DFT results

Within PET-OMAD-S (machine-learned potential), AlGa3InP5 [No. 160] is found to have a shear modulus (VRH average) of 39.82 GPa, a Young's modulus E in the Hill approximation of 101.6 GPa, a C11 of 135.3 GPa, a C12 of 47.97 GPa, a C13 of 40.31 GPa and a C33 of 151.1 GPa. AgBa2 [No. 139] was studied in r2SCAN, where its E_f equals -0.18 eV per atom. Bi3Ga4InP2 [No. 160] was studied in TASK, where its density of states within about 0.2 eV of the Fermi energy equals 0.041 states/eV per atom. Br3Cs5FH [No. 8] was studied in PBEsol, where its E_f equals -1.68 eV per atom. MgSSeZn [No. 160] (-1.6% isotropic strain within the (10-10) plane) was studied in LDA, where its elastic strain energy equals 3.357 meV per atom and its average in-plane stress (σ_xx + σ_yy)/2 (tensile > 0) equals -1.516 GPa. Ca2O7Ta2 [No. 227] (uniaxial [111] strain of -4.5%) was studied in B3LYP+SOC, where its calculated bandgap equals 3.92 eV. Cd2NaSScSe3 [No. 8] was studied in WC, where its calculated bandgap equals 1.52 eV. Within rVV10, Hf2S5SeSn [No. 156] is found to have a calculated smallest direct gap of 1.370 eV.